Simulation summary

DFT (r2SCAN) predicts that Ca2Co2SiN (Immm) (-0.5% biaxial strain in the (010) plane) has a density of states within about 0.2 eV of the Fermi level of 0.483 states/eV per atom, an energy relative to the unstrained cell of 0.516 meV/atom and a mean in-plane stress, positive in tension of -0.916 GPa.

DFT (LDA) gives orthorhombic Ti<sub>3</sub>HfGe<sub>4</sub> (Pmmm) (+2.25% shear strain between [100] and [010]) a density of states within about 0.2 eV of the Fermi level of 0.547 states/eV per atom, an energy relative to the unstrained cell of 0.902 meV/atom and a shear stress of 0.805 GPa.

rVV10 gives trigonal PdPt<sub>2</sub>Se<sub>6</sub> (P-31m) (+2.25% shear strain between [11-20] and [1-100]) a density of states within about 0.2 eV of the Fermi level of 0.286 states/eV per atom, an energy relative to the unstrained cell of 1.607 meV/atom and a shear stress of 1.059 GPa.

PBEsol+SOC gives tetragonal FeCuCaGe<sub>2</sub> (I-4m2) (remark: not the ground state) a density of states within about 0.2 eV of the Fermi level of 0.694 states/eV per atom, a largest spin moment on one atom of 2.009 μB and a largest orbital moment on one atom, in size of 0.069 μB.

r2SCAN+rVV10 predicts that CsCl-type GaCo (+1.5% biaxial strain in the (111) plane) has a density of states within about 0.2 eV of the Fermi level of 0.634 states/eV per atom, a mean Fermi velocity of 2.586 10⁵ m/s, an energy relative to the unstrained cell of 6.490 meV/atom and a mean in-plane stress, positive in tension of 5.938 GPa.

DFT (r2SCAN) predicts that GaTa<sub>2</sub>C MAX phase has a density of states within about 0.2 eV of the Fermi level of 0.360 states/eV per atom.

DFT (PBEsol) gives orthorhombic Sn<sub>2</sub>Cu<sub>3</sub>Co<sub>3</sub> (Pmmm) a density of states within about 0.2 eV of the Fermi level of 0.965 states/eV per atom, a spin polarisation near the Fermi level of -43.87 % and a largest spin moment on one atom of 0.806 μB.

r2SCAN+SOC predicts that hexagonal HfTi<sub>4</sub>SiN<sub>2</sub> (P-6m2) has a density of states within about 0.2 eV of the Fermi level of 0.610 states/eV per atom.

hybrid DFT (HSE06) gives trigonal Bi<sub>2</sub>Zn<sub>2</sub>Ba (P-3m1) a density of states within about 0.2 eV of the Fermi level of 0.040 states/eV per atom.

AM05 predicts that hexagonal SnTi<sub>2</sub>N (P6<sub>3</sub>/mmc) (-2% biaxial strain in the (0001) plane) has a density of states within about 0.2 eV of the Fermi level of 0.662 states/eV per atom.

hybrid DFT (HSE06) predicts that EuPt (P63/mmc) has a density of states within about 0.2 eV of the Fermi level of 0.278 states/eV per atom, a spin polarisation near the Fermi level of 18.97 %, a shear modulus (Hill average) of 26.58 GPa, a Young's modulus (Hill average) of 69.80 GPa, an elastic constant C11 of 86.53 GPa and an elastic constant C12 of 41.51 GPa.

LAK gives tetragonal Y<sub>2</sub>SbO<sub>2</sub> (I4/mmm) a density of states within about 0.2 eV of the Fermi level of 0.123 states/eV per atom.

DFT (PBEsol) gives orthorhombic PdRh<sub>2</sub>La<sub>2</sub>Ge<sub>3</sub> (Amm2) (on the lattice of La2Rh2PdSi3) a density of states within about 0.2 eV of the Fermi level of 0.471 states/eV per atom.

hybrid DFT (HSE06) predicts that orthorhombic CdNi<sub>3</sub> (Pmm2) has a density of states within about 0.2 eV of the Fermi level of 0.308 states/eV per atom, a spin polarisation near the Fermi level of -17.96 % and a largest spin moment on one atom of 0.925 μB.

DFT (LDA) predicts that tetragonal USbS (P4/nmm) has a density of states within about 0.2 eV of the Fermi level of 1.891 states/eV per atom, a spin polarisation near the Fermi level of 80.19 % and a largest spin moment on one atom of 1.996 μB.

r2SCAN+rVV10 gives cubic BiInTa<sub>6</sub> (Pm-3) a density of states within about 0.2 eV of the Fermi level of 1.103 states/eV per atom.

DFT (PBEsol) gives CoMnS3 (P21/m) a density of states within about 0.2 eV of the Fermi level of 0.460 states/eV per atom, a spin polarisation near the Fermi level of -20.28 % and a largest spin moment on one atom of 2.236 μB.

DFT (r2SCAN) predicts that rhombohedral In<sub>3</sub>Te<sub>4</sub> (R-3m) (-1.5% uniaxial strain along [0001]) has a density of states within about 0.2 eV of the Fermi level of 0.196 states/eV per atom.

mTASK gives trigonal Sc<sub>2</sub>YS<sub>3</sub> (P-3m1) (-3% uniaxial strain along [11-20]) a density of states within about 0.2 eV of the Fermi level of 0.421 states/eV per atom.

hybrid DFT (HSE06) predicts that monoclinic GePoTe (P2<sub>1</sub>/m) (remark: doubtful) has a density of states within about 0.2 eV of the Fermi level of 0.245 states/eV per atom.

PBEsol+SOC gives FePSe4 (C2/m) a density of states within about 0.2 eV of the Fermi level of 0.441 states/eV per atom, a largest spin moment on one atom of 1.025 μB and a largest orbital moment on one atom, in size of 0.044 μB.

DFT (PBEsol) predicts that tetragonal AlCuNi<sub>2</sub> (P4/mmm) has a density of states within about 0.2 eV of the Fermi level of 0.252 states/eV per atom, a mean Fermi velocity of 4.745 10⁵ m/s, a shear modulus (Hill average) of 89.85 GPa, a Young's modulus (Hill average) of 232.4 GPa, an elastic constant C11 of 275.1 GPa and an elastic constant C12 of 122.4 GPa.

rev-vdW-DF2 predicts that monoclinic Zr<sub>2</sub>HfSTe<sub>5</sub> (Cm) (+1% biaxial strain in the (001) plane, other dimensions held) has a density of states within about 0.2 eV of the Fermi level of 0.249 states/eV per atom, an energy relative to the unstrained cell of 1.112 meV/atom and a mean in-plane stress, positive in tension of 0.618 GPa.

WC predicts that CoCuInSb (P2/m) (+1.6% uniaxial strain along [010]) has a density of states within about 0.2 eV of the Fermi level of 0.531 states/eV per atom.